{"compound": "(110) monoclinic W-Ag compound W₅Ag₂ surface", "space_group": "C2/m, no. 12", "system": "d_slab = 4.4 Å", "method": "HISS", "density of states within about 0.2 eV of the Fermi level [states/eV per atom]": 0.685}